Simulation summary

transition-state theory on r2SCAN+rVV10 (no better than guessing on published processes) gives the initial uptake of tricarbonyl(trimethylenemethane)ruthenium after the inhibitor ethanol (100 Pa; a full layer wherever it stays) on clean Co(0001) vs. amorphous SiO2 with 4.1 OH/nm² (p_precursor = 10 Pa) (remark: this method missed its lab check on sticking probabilities; first steps on ideal surfaces, not a film's selectivity; one patch of a glass that a learned potential made; the limits are for a further step that takes 1 s or no time; the reference surface relaxed to a lower form; the slab has a lower form; this approach missed its lab check on selectivity; uptake on Co(0001) is rough) a lower bound on the orders of magnitude by which uptake is faster on Co(0001) than on SiO2 at 250 °C of -7.0, a lower bound on the orders of magnitude by which uptake is faster on Co(0001) than on SiO2 at 350 °C of -5.8, an upper limit of log10(R_Co(0001)/R_SiO2) for uptake at 250 °C of -5.5 and an upper limit of log10(R_Co(0001)/R_SiO2) for uptake at 350 °C of -2.5.